DyAg2In in Fm-3m, (110) surface, 4.9 Å film by TASK -> net magnetic moment μ 1.26 Bohr magnetons per atom